Task: estimate the hybrid DFT (HSE06) result for Rb2K2Na4Se3S in I4mm (remark: doubtful: it includes the strain energy of another functional's geometry).
Answer: mixing energy relative to RbKNa2Se2 and RbKNa2S2 in the P4mm structure 3.617 meV atom⁻¹